{"formula": "Pd9V2Y", "sg": "P4/mmm", "xc": "OFR2", "DOS within ~0.4 eV of EF [states/eV per atom]": 0.694, "DOS spin polarization near EF [%]": 54.44, "highest spin moment of any atom [μB]": 1.148}
{"formula": "PtFe2Ta", "sg": "I-4m2", "case": "Au_Fe defect (site 1 of 2), 1 in 18", "xc": "r2SCAN meta-GGA", "DOS within ~0.4 eV of EF [states/eV per atom]": 0.589, "DOS spin polarization near EF [%]": -48.38, "net μ_spin per cell [μB]": 35.48, "highest spin moment of any atom [μB]": 2.621}
{"formula": "ScCuZnAl", "sg": "F-43m", "xc": "r2SCAN meta-GGA", "DOS within ~0.4 eV of EF [states/eV per atom]": 0.281}
{"formula": "Al2CuNi3Hf2", "sg": "P3m1", "case": "Fe_Ni defect (next to 3 Al, 1 Cu, 4 Hf and 3 Ni), 16.7% Fe", "xc": "HSE06 hybrid DFT", "DOS within ~0.4 eV of EF [states/eV per atom]": 0.335}
{"formula": "MoW2TaSe8", "sg": "P-6m2", "xc": "HSE06 hybrid DFT", "DOS within ~0.4 eV of EF [states/eV per atom]": 0.174}
{"formula": "TiMoSi3C5", "sg": "P3m1", "case": "Nb substituting for Ti, 1 in 4", "xc": "DFT (PBEsol)", "DOS within ~0.4 eV of EF [states/eV per atom]": 0.358}
{"formula": "MoHf4Ge3", "sg": "I4/mcm", "xc": "HSEsol", "DOS within ~0.4 eV of EF [states/eV per atom]": 0.359}
{"formula": "Nb2Ti3HfN6", "sg": "P4/mmm", "case": "Zr_Hf defect, 1 in 4", "xc": "r2SCAN meta-GGA", "DOS within ~0.4 eV of EF [states/eV per atom]": 0.412}
{"formula": "BaBiO3", "sg": "P-1", "case": "Sn substituting for Bi (site 2 of 2), 1 in 6", "xc": "TM", "DOS within ~0.4 eV of EF [states/eV per atom]": 0.118}
{"formula": "WTaSSe3", "sg": "P-6m2", "case": "Nb_Ta defect, 1 in 6", "xc": "optPBE-vdW", "DOS within ~0.4 eV of EF [states/eV per atom]": 0.431}
{"formula": "Ir3Zr5", "sg": "P6_3/mcm", "case": "Ni_Ir defect, 1 in 12", "xc": "r2SCAN meta-GGA", "DOS within ~0.4 eV of EF [states/eV per atom]": 0.844}
{"formula": "5H-AlCaSi", "case": "As_Si defect (site 3 of 3), 1 in 20", "xc": "MS-B86bl", "DOS within ~0.4 eV of EF [states/eV per atom]": 0.310}